Calculations on Na2Sr4N (I41/amd, no. 141) with DFT-r2SCAN yield an energy of formation of -0.25 eV/atom. Calculations on Sn3Te4 (Pm-3m, no. 221) with DFT-r2SCAN yield an energy of formation of -0.08 eV/atom. Calculations on CoAl5 (I4/mcm, no. 140) with DFT-r2SCAN yield an energy of formation of -0.23 eV/atom. With DFT-r2SCAN, we obtain for NbMoO4 (Cmmm, no. 65) an energy of formation of -2.42 eV/atom. With r²SCAN+rVV10, we obtain for In2TeS2 (I41md) an energy of formation of -0.62 eV/atom. Calculations on Sr3Hf2O7 (Cmc21) with DFT-r2SCAN yield an energy of formation of -3.56 eV/atom. With DFT-r2SCAN, we obtain for half-Heusler YPtSb an energy of formation of -1.36 eV/atom. With DFT-r2SCAN, we obtain for β1-NiZn (P4/mmm, no. 123) an energy of formation of -0.25 eV/atom. Calculations on Bi4Te5S (Cm) with r²SCAN+rVV10 yield an energy of formation of -0.28 eV/atom. Calculations on GeSb4Se4 (P-3m1, no. 164) with r²SCAN+D4 yield an energy of formation of -0.17 eV/atom. Calculations on MgZrN2 (P3m1) with DFT-HSE06 yield an energy of formation of -1.39 eV/atom. With r²SCAN+rVV10, we obtain for CuGa3P2Se2 (P-4m2, no. 115) an energy of formation of -0.53 eV/atom. With DFT-r2SCAN, we obtain for MgGa2SiN4 (I-42m) an energy of formation of -0.97 eV/atom. Calculations on Ti2Mn4Al3 (P-3m1, no. 164) with DFT-r2SCAN yield an energy of formation of -0.31 eV/atom. With DFT-r2SCAN, we obtain for Mg2Zr2Ti (I4/mmm) an energy of formation of -0.01 eV/atom. With r²SCAN+rVV10, we obtain for Ag2HgSnSe2S2 (C2) an energy of formation of -0.28 eV/atom. With r²SCAN+rVV10, we obtain for ordered Mg0.5Cd0.5SnAs2 (I-4, no. 82) an energy of formation of -0.29 eV/atom. With r²SCAN+rVV10, we obtain for CaSn4Te5 (R-3m) an energy of formation of -0.58 eV/atom. With DFT-r2SCAN, we obtain for Ca10Al6Ge9 (R-3m, no. 166) an energy of formation of -0.64 eV/atom. Calculations on ordered Ba0.5Sr0.5CuO2 (P4/mmm, no. 123) with r²SCAN+U yield an energy of formation of -1.92 eV/atom. Calculations on TiNb2C2 (R-3m, no. 166) with DFT-PBEsol yield an energy of formation of -0.72 eV/atom. With r²SCAN+rVV10, we obtain for BeAs2 (I4122, no. 98) an energy of formation of 0.01 eV/atom. With DFT-r2SCAN, we obtain for Ca4PdAu (C2/c) an energy of formation of -0.58 eV/atom. Calculations on Mg2V4O9 (Cc, no. 9) with r²SCAN+U yield an energy of formation of -2.64 eV/atom. Calculations on Mn3Si2Se6 (P-31c, no. 163) with DFT-r2SCAN yield an energy of formation of -0.72 eV/atom. With DFT-r2SCAN, we obtain for CdSiAsP (Cc, no. 9) an energy of formation of -0.24 eV/atom. With r²SCAN+rVV10, we obtain for Ga4Se3S (P63mc) an energy of formation of -0.69 eV/atom. Calculations on K3Ca(BO3)2 (P-3m1, no. 164) with DFT-r2SCAN yield an energy of formation of -2.40 eV/atom. With DFT-r2SCAN, we obtain for Ni2ZrGe (P63/mmc, no. 194) an energy of formation of -0.64 eV/atom. With r²SCAN+U, we obtain for BiCrO4F (C2/m) an energy of formation of -1.80 eV/atom. With DFT-r2SCAN, we obtain for Y2NiP2 (P63/mmc, no. 194) an energy of formation of -1.53 eV/atom. Calculations on Sc2(CN2)3 (R-3c) with DFT-r2SCAN yield an energy of formation of -0.87 eV/atom.